the aqueous cleavage of the Zr-O bond of ZrF3-OSi(OH)3 (a cluster model of a silicate of Zr) by OH⁻, 3 further explicit waters, etchant at 1 mol/L, hydrolysis | r2SCAN-D4/SMD//B3LYP-D4 (remark: this method missed its lab check; the metal has fewer neighbors than in many solids, so may react far more easily than its film; the metal may hold too few waters; ωB97M-V's barriers on metals are below measured ones; forms with a further bridge, which can be much lower, were left out) | Gibbs energy barrier at 25 °C (largest rise from the reactants or any minimum reached first) 41.5 kJ/mol | log10 of the Eyring rate per bond in s⁻¹ (25 °C, 1 mol/L of etchant) 5.5
aqueous reaction SiF3-NHSiH3 + HF2⁻ (Si–N scission, SiN_x cluster model), 1 further explicit water, etchant at 1 mol/L, an alternative to the lowest path found, associative path | DLPNO-CCSD(T)/CBS//B3LYP-D4 plus ωB97M-V/SMD solvation (remark: this method missed its lab check; rough, as a constrained structure stands in for a saddle; the vibrations don't confirm a saddle; with so few waters the barrier may be far off; ωB97M-V's Si-N barriers are far below those from measured etch rates) | Gibbs energy barrier at 25 °C (largest rise from the reactants or any minimum reached first) 37.0 kJ/mol
aqueous oxidation of the Si-Si bond of SiH2-SiH2 in the ring SiH2(SiH2)4 (a cluster model of amorphous silicon) by peracetic acid, 3 further explicit waters, etchant at 1 mol/L, an alternative to the lowest path found, one-step oxidation | ωB97M-V/C-PCM//B3LYP-D4 (remark: this method missed its lab check) | Gibbs energy barrier at 25 °C (largest rise from the reactants or any minimum reached first) 124.6 kJ/mol
Si–N bond rupture upon H3PO4 attack on the silicon nitride model compound Si(NH2)2(OH)-NHSiH3 in aqueous media, no further explicit waters, etchant at 1 mol/L, associative path | DLPNO-CCSD(T)/CBS//B3LYP-D4 plus ωB97M-V/SMD solvation (remark: this method missed its lab check; probably overstates the barrier, as another protonated group would leave first; ωB97M-V's Si-N barriers are far below those from measured etch rates) | Gibbs energy barrier at 25 °C (largest rise from the reactants or any minimum reached first) 45.6 kJ/mol | log10 of the Eyring rate per bond in s⁻¹ (25 °C, 1 mol/L of etchant) 4.8
the aqueous cleavage of the Si-O bond of SiF3-OSiH3 (a cluster model of SiO2) by H3PO4, 6 further explicit waters, etchant at 1 mol/L, associative path | ωB97M-V/C-PCM//B3LYP-D4 (remark: this method missed its lab check) | Gibbs energy barrier at 25 °C (largest rise from the reactants or any minimum reached first) 58.5 kJ/mol | log10 of the Eyring rate per bond in s⁻¹ (25 °C, 1 mol/L of etchant) 2.5
aqueous cleavage of the Si-Si bond of Si(OH)3-SiH2PH2 (a cluster model of phosphorus-doped silicon) by F⁻, 3 further explicit waters, etchant at 1 mol/L, associative path | r2SCAN-D4/SMD//B3LYP-D4 (remark: this method missed its lab check) | Gibbs energy barrier at 25 °C (largest rise from the reactants or any minimum reached first) 45.2 kJ/mol | log10 of the Eyring rate per bond in s⁻¹ (25 °C, 1 mol/L of etchant) 4.9
the aqueous cleavage of the Si-Si bond of Si(OH)3-SiH2SiH3 (a cluster model of silicon) by HF2⁻, 3 further explicit waters, etchant at 1 mol/L, an alternative to the lowest path found, associative path | PBE0-D3(BJ)/SMD//B3LYP-D4 (remark: this method missed its lab check) | Gibbs energy barrier at 25 °C (largest rise from the reactants or any minimum reached first) 55.4 kJ/mol
OH⁻-mediated Si-Si bond rupture of SiF3-SiH2PH2 in aqueous solution, a cluster model of n-type (P-doped) Si, 3 further explicit waters, etchant at 1 mol/L, an alternative to the lowest path found, associative path | r2SCAN-D4/SMD//B3LYP-D4 (remark: this method missed its lab check; rough, as a constrained structure stands in for a saddle) | Gibbs energy barrier at 25 °C (largest rise from the reactants or any minimum reached first) 64.9 kJ/mol
the aqueous cleavage of the Si-N bond of Si(OH)3-NHSiH3 (a cluster model of silicon nitride) by H3PO4, 4 further explicit waters, etchant at 1 mol/L, associative path | LC-ωPBE-D3(BJ)/SMD//B3LYP-D4 (remark: this method missed its lab check; ωB97M-V's Si-N barriers are far below those from measured etch rates) | Gibbs energy barrier at 25 °C (largest rise from the reactants or any minimum reached first) 40.2 kJ/mol | log10 of the Eyring rate per bond in s⁻¹ (25 °C, 1 mol/L of etchant) 5.7
NH2O⁻ attack on Si(OH)3-H in water leading to Si–H cleavage, 3 further explicit waters, etchant at 1 mol/L, associative path | ωB97M-V/SMD//B3LYP-D4 (remark: this method missed its lab check) | Gibbs energy barrier at 25 °C (largest rise from the reactants or any minimum reached first) 65.0 kJ/mol | log10 of the Eyring rate per bond in s⁻¹ (25 °C, 1 mol/L of etchant) 1.4 | log10 of the second-order Eyring rate constant per bond in L mol⁻¹ s⁻¹ (25 °C, dilute limit) 6.4
the aqueous oxidation of the Si-H bond of Si(SiH3)(OH)2-H (a cluster model of silicon) by ClO⁻, 3 further explicit waters, etchant at 1 mol/L, multistep oxidation | ωB97M-V/SMD//B3LYP-D4 (remark: this method missed its lab check; only the oxidant's O transfer was searched, and its Cl transfer may be much faster) | Gibbs energy barrier at 25 °C (largest rise from the reactants or any minimum reached first) 67.0 kJ/mol | log10 of the Eyring rate per bond in s⁻¹ (25 °C, 1 mol/L of etchant) 1.1 | log10 of the second-order Eyring rate constant per bond in L mol⁻¹ s⁻¹ (25 °C, dilute limit) 1.1
aqueous-phase Si–N bond cleavage by H2O in the silicon nitride model cluster Si(NH2)3-NH2, no further explicit waters, etchant at 1 mol/L, an alternative to the lowest path found, associative path | LC-ωPBE-D3(BJ)/SMD//B3LYP-D4 (remark: this method missed its lab check; ωB97M-V's Si-N barriers are far below those from measured etch rates) | Gibbs energy barrier at 25 °C (largest rise from the reactants or any minimum reached first) 99.6 kJ/mol
cleavage of the Si–Sb bond between Si(OH)3 and SbH2 by HF2⁻ (aq), cluster model of antimony-doped Si, 3 further explicit waters, etchant at 1 mol/L, associative path | r2SCAN-D4/SMD//B3LYP-D4 (remark: this method missed its lab check) | Gibbs energy barrier at 25 °C (largest rise from the reactants or any minimum reached first) 49.2 kJ/mol | log10 of the Eyring rate per bond in s⁻¹ (25 °C, 1 mol/L of etchant) 4.2
the aqueous cleavage of the Hf-O bond of Hf(OSiH3)2(OH)-OSiH3 (a cluster model of a silicate of Hf) by HCl, 3 further explicit waters, etchant at 1 mol/L, its parts already together, a path on which the metal first binds the new group | ωB97M-V/SMD//B3LYP-D4 (remark: this method missed its lab check; the metal has fewer neighbors than in many solids, so may react far more easily than its film; the metal may hold too few waters; ωB97M-V's barriers on metals are below measured ones; forms with a further bridge, which can be much lower, were left out) | Gibbs energy barrier at 25 °C (largest rise from the reactants or any minimum reached first) 62.4 kJ/mol | log10 of the Eyring rate per bond in s⁻¹ (25 °C, 1 mol/L of preassociated etchant) 1.9
aqueous MoO2(OH)-OMoO2OH + F⁻ reaction (Mo–O cleavage, MoO3 cluster model), 2 further explicit waters, etchant at 1 mol/L, a path on which the metal first binds the new group | ωB97M-V/C-PCM//B3LYP-D4 (remark: this method missed its lab check; the metal has fewer neighbors than in many solids, so may react far more easily than its film; the metal may hold too few waters; ωB97M-V's barriers on metals are below measured ones; forms with a further bridge, which can be much lower, were left out) | Gibbs energy barrier at 25 °C (largest rise from the reactants or any minimum reached first) 50.6 kJ/mol | log10 of the Eyring rate per bond in s⁻¹ (25 °C, 1 mol/L of etchant) 3.9
attack by H2O2, with retention of its O–O bond, that ruptures the Sc–O bond of a ScCl2(H2O)-OSc(OH)2(H2O) cluster representing Sc2O3 in aqueous medium, 3 further explicit waters, etchant at 1 mol/L, an alternative to the lowest path found, a path on which the metal first binds the new group | r2SCAN-D4/SMD//B3LYP-D4 (remark: this method missed its lab check; the metal has fewer neighbors than in many solids, so may react far more easily than its film; the metal may hold too few waters; ωB97M-V's barriers on metals are below measured ones; forms with a further bridge, which can be much lower, were left out) | Gibbs energy barrier at 25 °C (largest rise from the reactants or any minimum reached first) 41.6 kJ/mol